{"formula": "cubic perovskite BaVO3", "case": "double counting: following, bands: pbesol, kelvin: 600", "xc": "PBEsol+DMFT at 600 K, paramagnetic", "DMFT spectral gap in the paramagnetic state [eV]": 0.0, "m*/m_DFT from DMFT": 1.70, "DMFT Sommerfeld coefficient per mole of formula units [mJ/(mol K²)]": 8.8, "maximum persistent local magnetic moment along one axis in the paramagnetic state (DMFT) [μB]": 0.45, "maximum root-mean-square z component of the instantaneous local moment in DMFT [μB]": 1.60}
{"formula": "Ba1 Cr1 Mo1 Te4", "sg": "No. 62", "xc": "r²SCAN", "mass per unit volume [g/cm^3]": 6.40, "atomisation energy per atom [eV atom⁻¹]": 3.65}